Simulation summary

[AM05] PbGeSi6C6Sn2 [Pm] (remark: doubtful: it includes the strain energy of another functional's geometry): mixing energy relative to GeSi3C3Sn and PbSi3C3Sn in the Pm structure = 12.71 meV/atom